Calculated properties

## (010) β-Ga2O3 hydroxylated to 5.8 bridging and 5.8 terminal OH/nm², Zn atom (bonded to 4 O of the surface) of the adsorbed product of the step O-H* + O-ZnEt* → (O)2Zn* + C2H6 (earlier: ZnEt2 binds at O-H and loses Et as C2H6), coverage 0.73 per nm²
r2SCAN on r2SCAN+rVV10 geometries results
remark: the product may have lower forms
Bader atomic charge q(Zn) in the electronic ground state: 1.32 e
Bader charge of Zn with the core hole (hole charge included): 1.93 e
increase in the adsorbate's Bader electron population with the core hole (an overestimate of the charge transfer): 0.39

## reaction Ru(cymene)(chd)* → Ru(chd)* + cymene* on Ru(10-15) precovered with 11.8 H per nm², 1.69 nm² cell, chd: 1,3-cyclohexadiene, cymene: p-cymene
optB88-vdW//rev-vdW-DF2 results
remark: the same calculation in rev-vdW-DF2 missed its lab check on clean surfaces' barriers; an adsorbate's ring lies on the surface, and has nearly left its metal; an adsorbed state may be short-lived; it may split as it lands; the barrier may be far too high, as the path may not begin at the reactant's lowest pose; the barrier may be far too high, as the top wasn't joined to the reactant; no saddle, as the path falls straight to the products
E_max(proposed path) − E(adsorbed reactant): 0.24 eV

## interfacial Ge dangling bond (Si₂Ge back-bonds) at SiO2 on unstrained Si0.5Ge0.5(001), 0.9 Å into the Si0.5Ge0.5 from interface 1, total charge 0, reaction: Ge-H + H2O → Ge-OH + H2
HISS results
remark: one path at one site in one model; not checked against measurements
energy barrier from the initial state to the transition state: 2.40 eV
backward barrier: 1.02 eV
ΔE = E_final − E_initial: 1.38 eV

## thermal atomic layer deposition of Cu on Cu(111) using [CuCl]3, HI and H2, pulsed in that order, doses: 10 Pa for 2 s then 100 Pa for 10 s then 100 Pa for 10 s, with 5 s purges
a mean-field microkinetic model on RPBE//rev-vdW-DF2 (worse than guessing on published processes) results
remark: this model missed its lab check; growth may be false or begin too cold, as the functionals may put it too far downhill; no growth of Cu
net Cu growth per cycle at 100 °C: 0.046 atoms/nm²
net Cu growth per cycle at 300 °C: -0.14 atoms/nm²

## As on Ga's site near the interface of HfO2 on GaAs(110), 4.9 Å into the GaAs from interface 2, the lower (110) face of GaAs against HfO2, at a site bonded to 4 As
HSE06 results
remark: one site in one model
total spin magnetization in charge state -1: 1 Bohr magnetons
closest-neighbor bond length of the As atom, to another As, charge state -1: 2.464 Å
net atomic charge on the As atom from IAO population analysis, charge state -1: 0.09 e
maximum on-site spin moment from Hirshfeld partitioning, on As, charge state -1: 0.27 Bohr magnetons

## aqueous acid etch step on an oxidized Sn nitride surface (cluster Sn(OH)3-NHSn(OH)3, Sn-N bond hydrolyzed with H3O⁺), 3 further explicit waters, etchant at 1 mol/L, hydrolysis
ωB97M-V/SMD//B3LYP-D4 results
remark: this method missed its lab check; rough, as its top isn't a saddle; the metal has fewer neighbors than in many solids, so may react far more easily than its film; the metal may hold too few waters; ωB97M-V's barriers on metals are below measured ones; forms with a further bridge, which can be much lower, were left out
overall free-energy barrier ΔG‡ (25 °C, largest climb from the reactants or any earlier minimum): 66.9 kJ/mol
log10 of the per-bond transition state theory rate in s⁻¹ at 25 °C in 1 M etchant: 1.1

## HfO2 [Pca21, #29], complex formed by Hf-site Mg and Hf-site Y, in its lowest form at each charge
r²SCAN results
remark: not checked against measurements
acceptor ionization energy (-/0): 0.26 eV
pressure coefficient of the (0/-1) transition level relative to the valence band maximum: -1 meV/GPa
rate of change with pressure of E_C − E_T for the (0/-1) level: 12 meV/GPa

## H-terminated Si(110) (one H per surface Si atom), one impact of a neutral 25 eV Ar atom, incident along the normal, on a line that passes 1.30 Å from H 1.2 Å above the top and 1.31 Å from Si at the top, slab at 0 K, depths below the host's highest atom, negative above it
r2SCAN molecular dynamics results
remark: one trajectory, not a mean
PE gain (t = 1.2 fs): -0.01 eV
PE gain (t = 7.1 fs): 0.11 eV
PE gain (t = 13.1 fs): 0.82 eV
PE gain (t = 19.2 fs): 2.38 eV
PE gain (t = 25.9 fs): 6.13 eV
PE gain (t = 34.1 fs): 9.17 eV

## IrSi [Pnma, #62], Cd diffusing by the vacancy mechanism, on Si's site, paired with a vacancy of Si, axes b < a < c, rich limits set by the pure elements or spontaneous vacancies, ignoring other compounds
RPBE on r2SCAN geometries results
remark: the same calculation in r2SCAN missed its lab check; an upper bound; diffusion in real samples may be far faster
activation energy for diffusion including vacancy formation in the iridium-rich limit: 2.78 eV
activation energy for diffusion including vacancy formation in the silicon-rich limit: 4.11 eV

## reaction IrO(Cp)* → Ir(Cp)* + O* on Ir(100)
rev-vdW-DF2 results
Ir-O bond length in the transition state (breaking bond): 2.25 Å
imaginary frequency of the transition state (magnitude, rigid slab): 195 cm^-1
net QTAIM charge on the adsorbate in the transition state: -0.81 e
change in forward activation energy on including zero-point energy: -0.05 eV

## In-Ga-Zn oxide (amorphous, 1:3:6 metal atomic ratio), In atom (neighbours O at 2.08, 2.10, 2.14, 2.27 and 2.36 Å; nearest metal Zn at 3.00 Å), defect-free, quenched sample 6
r²SCAN results
remark: not checked against measurements; a learned potential made the glass
In 1s binding energy shift without final-state effects, relative to the In average in the defect-free film: 0.45 eV

## reaction of SiHCl3 with PH3 to form PH2SiHCl2 and HCl in the gas phase
ωB97M-V//ωB97X-D3(BJ) results
Δ_rH(298 K): 73.7 kJ/mol
Gibbs free energy change for the reaction at 100 °C and 1 bar: 71.8 kJ/mol
Gibbs free energy change for the reaction at 200 °C and 1 bar: 71.1 kJ/mol
Gibbs free energy change for the reaction at 300 °C and 1 bar: 70.3 kJ/mol
Gibbs free energy change for the reaction at 400 °C and 1 bar: 69.3 kJ/mol

## wurtzite AlN [P63mc], Li on Al's site next to Sc on Al's site, charge 0, spin 1, about Cs symmetry, nucleus: N with 3 Al at 1.88 to 1.91 Å and 1 Li at 2.16 Å, with the most spin, mean of 2 alike
DD-PBE0 on HSE06 geometries results
¹⁴N isotropic hyperfine coupling constant: 9.91 MHz
nitrogen-14 anisotropic hyperfine parameter (A∥ − a)/2: 17.0 MHz
C_Q(¹⁴N): 5.37 MHz
Voronoi spin population of the atom: 0.724 electrons

## β-Si3N4(0001) with 6.0 NH2/nm² and 6.0 NH/nm², band of the rock of NH2 bonded to Si (the lower in wavenumber of 2 such; one mode per cell) at the reacting site after the step N-H* + HfI4 → N-HfI3* + HI, 1.5 nm² cell
r2SCAN+rVV10 results
remark: the product may have lower forms
portion of the band attributable to the stated motion: 66 %

## Ge(100) 2×1 with both atoms of every dimer bearing one H, after 0.8 HCl per nm² have adsorbed, 1.28 nm² cell
r2SCAN+rVV10 results
remark: a rebuilt layer, which a real surface needn't reach
mean net atomic charge (Bader) of added Cl with 1 Ge neighbors: -0.57 e
average Cl–Ge distance for added Cl with 1 bonded Ge neighbours: 2.191 Å

## initially bare InP(110), after adsorbing 10.9 Cl per nm², 1.47 nm² cell
r2SCAN+rVV10 results
remark: a rebuilt layer, which a real surface needn't reach
mean Bader charge before the modification, lifted surface In bonded to 3 Cl of the added atoms: 0.87 e
average Bader charge after modification on lifted surface In bonded to 3 added Cl: 1.17 e

## SiO2(101) (α-cristobalite, single SiOH: 4.9 nm⁻²), Si atom (in C6H18ClSb2Si2; bonded to 3 C and Sb; one of 2 alike) of the adsorbed product of the step O-SbCl2* + Sb(SiMe3)3 → O-SbCl(Sb(SiMe3)2)* + SiMe3Cl (earlier: SbCl3 binds at O-H and loses Cl as HCl), coverage 0.61 per nm²
HSE06 ΔSCF on r2SCAN+rVV10 geometries results
remark: not checked against measurements; the product may have lower forms; less sure, as electrons probably drifted into a level that the hole pulls down
core-level Si 2p3/2 binding-energy shift (relative to Si bonded to 3 C and Sb in gaseous Sb(SiMe3)3): 0.10 eV

## C [Fd-3m, #227], Sn–vacancy pair, charge 0, spin 1, about D3d symmetry, nucleus: C with 4 C at 1.51 to 1.55 Å, 1.51 Å from the atom with the most spin, mean of 6 alike
PBEsol on HSE06 geometries results
isotropic ¹³C hyperfine coupling constant: -3.48 MHz
dipolar part of the ¹³C hyperfine interaction, (A∥ − A_iso)/2: 0.47 MHz
Voronoi spin population of the atom: 0.002 electrons

## reactant complex (RC) of the protolysis Ru(OH)Cl(CO)3(g) + H2O(g) → Ru(OH)2(CO)3(g) + HCl(g), singlet
PW6B95-D3(BJ)//ωB97X-D3(BJ) results
remark: not checked against measurements
ΔH(298 K) relative to separated reactants: -91.9 kJ/mol

## c-BN, complex formed by B-site Mg and a H interstitial, charge 0, atom: N with 3 B at 1.50 to 1.51 Å and 1 Mg at 1.82 Å, 1.8 Å from the defect
r²SCAN results
ground-state q_Bader(N): -2.23 e
Bader charge difference Δq of N (defective minus pristine crystal): -0.04 e

## the gas-phase abstraction Rh(EtCp)(cod) + OH → Rh(cyclo[C(CH2CH2)CHCHCHCH])(cod) + H2O, cod: 1,5-cyclooctadiene
PW6B95-D3(BJ)//ωB97X-D3(BJ) results
remark: the same calculation in ωB97M-V missed its lab check on transition metals' reaction enthalpies
Δ_rH(298 K): -65.4 kJ/mol

## Rh(100) with adsorbed CHCC(O)CHCHCC
rev-vdW-DF2 results
shortest adsorbate-to-substrate C–Rh bond distance: 1.97 Å
maximum C-C bond length within the adsorbate: 1.52 Å
internal C-O bond length of the adsorbate: 1.23 Å

## CuAu-I ordered InGaAs2, Ga-site Re, net spin 1 μB at charge +1 and 0 μB at charge 0
HSE06 + one-dimensional multiphonon theory results
remark: other routes probably dominate; such values missed their lab check badly, and real capture can be far faster
direct non-radiative multiphonon capture cross-section for holes at 150 K, defect initially in charge state 0: 1.6e-23 cm²
direct non-radiative multiphonon capture cross-section for holes at 450 K, defect initially in charge state 0: 3.3e-21 cm²
hole trapping coefficient at 300 K via direct multiphonon emission, trap charge state 0 prior to capture: 6.5e-15 cm³/s
local Arrhenius activation energy of the cross-section for capturing a hole at charge 0, near 300 K: 0.14 eV

## a-GaZnO (Ga:Zn = 5:1), Ga atom (bonded to 4 O; 3.30 Å from the defect) at an O vacancy (charge +2; the missing O was bonded to 3 Ga; nearest metals Ga at 1.8 Å, Ga at 2.4 Å, Ga at 2.6 Å, Ga at 2.9 Å and Ga at 3.3 Å)
HSE06 on r2SCAN geometries results
remark: such values missed their lab check; a learned potential made the glass; includes a lasting rearrangement of the glass
⁷¹Ga quadrupole coupling C_Q (eQV_zz/h): 19.3 MHz